First-principles data

HSE12s run on BAlIn2N3P (Amm2, orthorhombic) (remark: doubtful: it includes the strain energy of another functional's geometry) finished: excess enthalpy over a mechanical mixture of Amm2 BAl3N3P and Amm2 BIn3N3P = 68.99 meV per atom